| Crystal | System | Method | Remark | Result |
|---|---|---|---|---|
| Cu substituting for Si at the coincidence interface of B20 CoSi(001) with O-terminated α-quartz SiO2(0001) | one solute atom per 1.54 nm², matched at 8:7 surface cells, rotated by 0°, SiO2 strained by 2.9% and 1.8% | DFT-PBEsol | the same calculation in r2SCAN missed its lab check; an idealized interface, with no sites tried inside the SiO2; the partner has distorted; the host has moments that may be an artifact; the interface was relaxed in a higher electronic state; the conductor would break within itself first; the fracture surfaces are metastable; the bare oxygen-rich face may have a lower form | Rice-Wang change in cleavage work per impurity atom (negative when embrittling), impurity left on the CoSi side of the cleaved interface -0.67 eV |
| Cr at the (11-21)[1-100] symmetric tilt grain boundary in hcp Ru | one solute atom per 0.84 nm² | DFT-r2SCAN | only its sign was checked against measurements; the host has moments that may be an artifact | free-surface minus interface segregation energy per solute atom (Rice-Wang, negative = embrittling), with the most stable site on either fracture surface -0.45 eV; change in work of separation per unit area (solute at its most stable site on either fracture surface) -0.09 J/m² |
| Cu substituting for Al at the coincidence interface of Al3Sc(111) with two sheets of graphene | a single solute atom per 0.87 nm², 3:16 in-plane cell ratio, misoriented by 30°, graphene strained 1.8%/1.8% | rev-vdW-DF2 | the same calculation in r2SCAN missed its lab check; an idealized interface, with no sites tried inside the graphene | Rice-Wang change in cleavage work per impurity atom (negative when embrittling), impurity left on the Al3Sc side of the cleaved interface 0.02 eV |
| Pt at the coincidence interface of Cu(111) with Ti-terminated TiN(111) | one solute atom per 0.66 nm², matched at 4:3 surface cells, rotated by 30°, TiN strained by -2.4% and -2.4% | RPBE | the same calculation in r2SCAN missed its lab check; an idealized interface, with no sites tried inside the TiN; the conductor would break within itself first | Rice-Wang change in cleavage work per impurity atom (negative when embrittling), impurity left on the TiN side of the cleaved interface -0.28 eV |
| In impurity at the Σ5 (310)[001] symmetric tilt grain boundary in face-centered cubic Ir | 1 solute atom per 0.94 nm² | DFT-r2SCAN | only its sign was checked against measurements | free-surface minus interface segregation energy per solute atom (Rice-Wang, negative = embrittling), with the most stable site on either fracture surface -1.54 eV; change in work of separation per unit area (solute at its most stable site on either fracture surface) -0.26 J/m² |
| V in fcc Rh at the Σ = 11 symmetric tilt boundary, GB plane (113), rotation axis [1-10] | 1 solute atom per 0.84 nm² | RPBE | only its sign in r2SCAN was checked against measurements | free-surface minus interface segregation energy per solute atom (Rice-Wang, negative = embrittling), with the solute at its as-cleaved surface site 0.19 eV |
| Ge at the coincidence interface of Ru(0001) with β-Si3N4(0001) | one solute atom per 1.58 nm², matched at 25:3 surface cells, rotated by 30°, Si3N4 strained by 2.6% and 2.6% | DFT-PBEsol | the same calculation in r2SCAN missed its lab check; an idealized interface, with no sites tried inside the Si3N4; the fracture surfaces are metastable | Rice-Wang change in work of separation per solute atom, solute on the Ru fracture surface (negative if embrittling) -0.46 eV |
| Ru incorporated on the Si sublattice where Si-terminated CoSi2(111) meets Ti(0001) in a coincidence lattice | one solute atom per 0.86 nm², with Ti strained -2.2% and -2.2% to fit a 7:12 surface-cell match at 10.9° rotation | DFT-r2SCAN | this method missed its lab check; an idealized interface, with no sites tried inside the Ti; the partner has distorted; a lower, rearranged form isn't counted; the host has moments that may be an artifact; the interface was relaxed in a higher electronic state; the conductor would break within itself first | Rice-Wang change in work of separation per solute atom, solute on the Ti fracture surface (negative if embrittling) 0.33 eV; change in work of separation per area for cleavage that leaves the solute on titanium 0.06 J/m² |
| interstitial F at the coincidence heterointerface joining Al-terminated θ-phase CuAl2(001) to N-terminated WC-structured TaN(0001) | 1 solute per 1.08 nm², 3:15 surface unit cell match, twist angle 15°, TaN strain 0.1% and -3.7% | RPBE | the same calculation in r2SCAN missed its lab check; an idealized interface, with no sites tried inside the TaN; it's nearly two separate defects in one place; the fracture surfaces are metastable; the conductor would break within itself first | Rice-Wang change in cleavage work per impurity atom (negative when embrittling), impurity left on the CuAl2 side of the cleaved interface -0.83 eV |
| Mn_Si at the coincidence-site-lattice interface between Si-terminated CoSi2(111) and N-terminated wurtzite AlN(000-1) | 1 solute per 1.10 nm², 9:13 surface unit cell match, twist angle 13.9°, AlN strain 0.7% and 0.7% | DFT-r2SCAN | this method missed its lab check; an idealized interface, with no sites tried inside the AlN; the conductor would break within itself first; includes a transfer of charge that parted faces wouldn't have | Rice-Wang change in cleavage work per impurity atom (negative when embrittling), impurity left on the AlN side of the cleaved interface -0.88 eV; change in work of separation per unit area, solute on the AlN fracture surface -0.13 J/m² |
| Ti substituting for Al at the Σ9 (221)[1-10] symmetric tilt grain boundary in CsCl-type RuAl | one solute atom per 0.80 nm² | DFT-PBEsol | not checked against measurements; the fracture surfaces are metastable | free-surface minus interface segregation energy per solute atom (Rice-Wang, negative = embrittling), with the solute at its as-cleaved surface site 0.26 eV |
| selenium solute at the Σ9 (114)[1-10] coincidence-site-lattice symmetric tilt boundary in bcc molybdenum | 1 solute atom per 0.84 nm² | DFT-r2SCAN | only its sign was checked against measurements | free-surface minus interface segregation energy per solute atom (Rice-Wang, negative = embrittling), with the most stable site on either fracture surface -2.99 eV; change in work of separation per unit area (solute at its most stable site on either fracture surface) -0.57 J/m² |
| P at the Ir(111)/TaN(0001) coincidence interface with N-terminated WC-type TaN | 1 solute per 1.02 nm², 16:13 surface unit cell match, twist angle 13.9°, TaN strain 2.7% and 2.7% | RPBE | the same calculation in r2SCAN missed its lab check; an idealized interface, with no sites tried inside the TaN; the fracture surfaces are metastable | Rice-Wang change in cleavage work per impurity atom (negative when embrittling), impurity left on the TaN side of the cleaved interface 0.44 eV |
| Mn incorporated on the Si sublattice where Si-terminated CoSi2(111) meets Ru(0001) in a coincidence lattice | one solute atom per 0.86 nm², with Ru strained 2% and 2% to fit a 7:13 surface-cell match at 5.2° rotation | DFT-r2SCAN | this method missed its lab check; an idealized interface, with no sites tried inside the Ru; the conductor would break within itself first | Rice-Wang change in cleavage work per impurity atom (negative when embrittling), impurity left on the CoSi2 side of the cleaved interface -0.41 eV; change in work of separation per unit area, solute on the CoSi2 fracture surface -0.08 J/m² |
| Ga at the coincidence-site-lattice (CSL) interface of Cu(111) and trigonal Ta2N(0001) with Ta termination | 1 solute per 0.72 nm², 13:9 surface unit cell match, twist angle 13.9°, Ta2N strain -1.2% and -1.2% | DFT-PBEsol | the same calculation in r2SCAN missed its lab check; an idealized interface, with no sites tried inside the Ta2N; the conductor would break within itself first | Rice-Wang change in cleavage work per impurity atom (negative when embrittling), impurity left on the Ta2N side of the cleaved interface -0.06 eV |
| Zn substituting for Ni at the Σ9 (221)[1-10] symmetric tilt grain boundary in CsCl-type NiAl | 1 solute atom per 0.74 nm² | DFT-r2SCAN | not checked against measurements; the cut leaves faces that lie above the crystal's plain ones | free-surface minus interface segregation energy per solute atom (Rice-Wang, negative = embrittling), with the solute at its as-cleaved surface site -0.86 eV; change in work of separation per area, solute retained at the site exposed by cleavage -0.19 J/m²; surface segregation energy from a substitutional site in bulk NiAl, solute left at its as-cleaved site (negative if bound) -1.67 eV |